{"formula": "Nb-substituted ZnO (P63mc, Zn-site dopant fraction 2.78%, dopant concentration 1.2×10²¹ cm⁻³)", "case": "periodic array of neutral dopants, at the undoped r2SCAN lattice, site symmetry m, no spin-orbit coupling", "xc": "TASK on r2SCAN geometries", "remark": "not checked against measurements; another form is close in energy, and other methods may prefer it", "mean energy of the lowest majority-spin Nb d level in the conduction band (above the valence band edge) [eV]": 2.98, "bottom of the lowest majority-spin Nb d level in the conduction band (above the valence band edge) [eV]": 2.88, "top of the lowest majority-spin Nb d level in the conduction band (above the valence band edge) [eV]": 3.06, "occupancy f of the lowest Nb-d level in the CB (majority spin) [%]": 99, "share on Nb of the lowest majority-spin Nb d level in the conduction band [%]": 76}
{"formula": "Al3Sc(111) slab with one Si atom substituted at the Sc site 4.9 Å below its Al/Sc-terminated surface", "xc": "r2SCAN+rVV10 on rescaled rev-vdW-DF2 geometries", "remark": "the same calculation in rev-vdW-DF2 missed its lab check on pure metals", "reaction energy ΔE for host + Si(s) → Si-substituted host + Sc(s) [eV]": 3.49}
{"formula": "ZnO", "case": "silver atom occupying a zinc lattice site, net spin 2 μB at charge +1 and 1 μB at charge 0", "xc": "DFT (r2SCAN)", "remark": "one charge would lose its carrier to a band", "mass-weighted lattice relaxation ΔQ between the +1 and 0 charge states [amu^½ Å]": 4.44, "ΔR_max between charge states +1 and 0 [Å]": 0.33}
{"formula": "reaction [Ga(H2O)6]³⁺ + C3H10N2 ⇌ [Ga(C3H10N2)(H2O)4]³⁺ + 2 H2O in aqueous solution", "case": "ligand, in any protonation state: 1,3-diaminopropane", "xc": "PBE0-D3(BJ)/SMD//B3LYP-D4 with no outer waters", "remark": "the same calculation in ωB97M-V/SMD missed its lab check; the method's mean absolute error on like measurements is 8.8 log units", "log₁₀ K_bind (25 °C)": 19.3}
{"formula": "wurtzite GaN with Sc on 37.5% of the cation sites", "case": "stress-free, one quasi-random Ga30Sc18N48 cell, uniform polarization reversal through the layered hexagonal structure", "xc": "DFT (r2SCAN)", "half the switched polarization along c [μC cm⁻²]": 114.5}
{"formula": "Pt(111) with 8.4 O/nm² on the terrace", "case": "etch step *PtO + *O → PtO2(g) (the Pt is an adatom, and takes O from the terrace), 1.07 nm² cell", "xc": "r2SCAN+rVV10", "zero-point correction to the reaction energy to the separated products [eV]": -0.04}
{"formula": "amorphous Al2O3 with 7.2 OH/nm²", "case": "reaction O-H* + Ru(EtCp)2 → O-Ru(EtCp)* + EtCpH (Ru(EtCp)2 = bis(ethylcyclopentadienyl)ruthenium) at a full inhibitor layer of (dimethylamino)trimethylsilane (bound by SiMe3(NMe2) + H* → SiC3H9* + C2H7N; 2.7 per nm²), less one molecule per cell,, 1.11 nm² cell, gas at 10 Pa", "xc": "transition-state theory on ωB97M-V//r2SCAN+rVV10", "remark": "not checked against measurements; an unconfirmed saddle; one patch of a glass that a learned potential made; the slab has a lower form; with estimated vibrations", "log₁₀ of the net reaction rate per surface site (s⁻¹) at 150 °C, side reactions ignored": -28.7, "log₁₀ of the net reaction rate per surface site (s⁻¹) at 250 °C, side reactions ignored": -23.7, "log₁₀ of the net reaction rate per surface site (s⁻¹) at 350 °C, side reactions ignored": -20.3}
{"formula": "GaN", "case": "cobalt atom occupying a gallium lattice site, net spin 4 μB at charge 0 and 3 μB at charge -1", "xc": "DFT (r2SCAN)", "remark": "such values missed their lab check", "Franck–Condon relaxation energy in charge state 0 after a vertical transition from charge state -1 [eV]": 0.42, "Huang–Rhys factor S for relaxation in charge state 0 from the geometry of charge state -1": 6.2, "effective harmonic phonon energy of the q = 0 potential energy curve in the 0/-1 configuration coordinate diagram [meV]": 60, "Franck–Condon relaxation energy in charge state -1 after a vertical transition from charge state 0 [eV]": 0.42, "Huang–Rhys factor S for relaxation in charge state -1 from the geometry of charge state 0": 6.3, "effective harmonic phonon energy of the q = -1 potential energy curve in the 0/-1 configuration coordinate diagram [meV]": 59}
{"formula": "T-phase (P42/nmc) HfO2 (101) film with 6 layers of metal ions and vacuum on both sides", "case": "indexed on a 3.6 × 3.6 × 5.2 Å cell, bare, doped with 2 Sc for Hf and 1 O vacancy per 45 Å² cell, dopants in the second cation layer", "xc": "r2SCAN on r2SCAN+rVV10 geometries", "remark": "not checked against measurements; the doped film is only metastable", "solution energy (taking up bixbyite Sc2O3 and giving off monoclinic HfO2) [eV per Sc]": -0.186, "doping-induced change in the vacuum level difference (dopant-side surface minus opposite surface) [eV]": -0.92}
{"formula": "gaseous Os(OH)2", "case": "name: dihydroxoosmium", "xc": "ωB97M-V//ωB97X-D3(BJ)", "remark": "a ground state's spin is unsure", "ΔE_elec (quintet − triplet) [eV]": 0.05}
{"formula": "P in place of one Mo atom 4.6 Å below the Mo(100) surface", "xc": "rev-vdW-DF2", "remark": "this method missed its lab check on pure metals", "substitution energy of P for Mo (P referenced to gas-phase PH3 minus 3/2 H2, Mo to solid Mo) [eV]": 0.10}
{"formula": "TiNiSi-type YPdAl", "case": "axes b < a < c", "xc": "DFT (r2SCAN)", "unit-cell edge length a [Å]": 6.934, "unit cell dimension b [Å]": 4.444, "unit cell dimension c [Å]": 7.716}
{"formula": "freestanding HfO2 membrane with (001) faces and 6 cation layers, derived from the polar oIII polymorph (Pca2_1)", "case": "polar axis c, with 1 × (3 O replaced by 2 N) on each face per 26 Å² cell, faces named by its polarization as cut", "xc": "one-shot HSE06 on r2SCAN+rVV10 orbitals and geometries", "remark": "not checked against measurements", "parent bulk phase energy with the monoclinic (P21/c) bulk set to zero [meV per cation]": 71.9}
{"formula": "isolated neutral Se–Bi atom pair", "case": "lowest electronic state found, relative to the separate atoms", "xc": "scalar-relativistic CCSD(T)", "remark": "not checked against measurements", "interaction potential at an internuclear distance of 0.8 Å [eV]": 648.8, "interaction potential at an internuclear distance of 0.9 Å [eV]": 399.7, "interaction potential at an internuclear distance of 1 Å [eV]": 250.3}
{"formula": "H–Si(100)(2×1) with one Si–H bond per dimer atom", "case": "band of the bend of SiH bonded to three Si (4 modes per cell) at the reacting site before the step Si-H* + SiMe3Cl → Si-SiMe3* + HCl, 1.2 nm² cell", "xc": "r2SCAN+rVV10", "intensity-weighted average harmonic wavenumber [cm⁻¹]": 619, "harmonic frequency with H replaced by D [cm⁻¹]": 458}
{"formula": "one Nb atom on free-standing monolayer h-BN with a single B vacancy whose 3 rim atoms are replaced by O", "case": "where it lands, in a periodic sheet of 71 atoms", "xc": "HSE06+rVV10 on r2SCAN+rVV10 geometries", "highest occupied level relative to vacuum on the atom side [eV]": -3.47, "LUMO level, with the atom-side vacuum level as zero [eV]": -1.67}